DFT results

[r²SCAN+SOC] Ti2Se (C2/m), (100) face, 20.6-Å-thick slab: DOS within ~0.2 eV of EF = 0.888 states/eV per atom
[DFT (r2SCAN)] Pt3Pd2Ga (C2/m), (010) face, 4.2-Å-thick slab: E_vac − EF = 5.01 eV